At the DFT-PBEsol level, Pd randomly substituted for Ti in TiSi2 (titanium disilicide) in Fddd (Ti-site fraction 36%, overall site fraction 11.9/100) shows a typical d_NN(Pd–Pd) of 3.45 angstrom, a typical distance d(Pd–Ti) to the closest Ti atom of 3.07 angstrom, a typical distance d(Pd–Si) to the closest Si atom of 2.48 angstrom, a typical d_NN(Ti–Ti) of 3.18 angstrom, a typical distance d(Ti–Si) to the closest Si atom of 2.53 angstrom and a typical d_NN(Si–Si) of 2.48 angstrom.